First-principles data

Formula & Space group & Case & Functional & Remark & Result \\
\hline
TiCo4Ge3 & I4/mmm, no. 139 & - & DFT-PBEsol & - & density of states within about 0.2 eV of the Fermi level 0.908 states/eV per atom; spin polarisation near the Fermi level -47.66 %; shear modulus (Hill average) 30.69 GPa; Young's modulus (Hill average) 87.17 GPa; elastic constant C11 265.4 GPa; elastic constant C12 118.0 GPa \\
La2Au6Al & P-3m1, no. 164 & -1.6% uniaxial strain along [0001] & DFT-PBEsol & - & density of states within about 0.2 eV of the Fermi level 0.430 states/eV per atom; uniaxial stress, positive in tension -1.025 GPa \\
C11H15CuCl2N2O2 & P1, no. 1 & - & r2SCAN+D3(BJ) & doubtful & mean electron mass 7.45 m_e \\
AlB2-type NbB2 & - & +2.4% biaxial strain in the (10-10) plane & PBEsol+DMFT & - & largest lasting moment of a d shell in the paramagnet 0.061 μB; largest instantaneous moment of a d shell 1.682 μB; mass enhancement of the quasiparticles 1.072 \\
AgCuF3 & Pm-3m, no. 221 & - & DFT-r2SCAN & - & density of states within about 0.2 eV of the Fermi level 0.334 states/eV per atom \\
PtSe2O6F2 & P-3, no. 147 & - & r2SCAN+rVV10 & - & density 5.128 g/cm³; mean distance to the nearest neighbour 1.750 Å; lattice constant a 5.053 Å; lattice constant c 7.132 Å; mean distance from the Se site to its 4 nearest neighbours 1.727 Å \\
Mg3CoAu2 & P4/mmm & - & DFT-r2SCAN & - & density of states within about 0.2 eV of the Fermi level 0.398 states/eV per atom; shear modulus (Hill average) 42.52 GPa; Young's modulus (Hill average) 111.5 GPa; elastic constant C11 139.1 GPa; elastic constant C12 69.76 GPa; elastic constant C13 87.16 GPa \\
Ga2S2Te & I41md, no. 109 & +0.5% uniaxial strain along [100] & DFT-PBEsol & - & volume 25 Å³/atom \\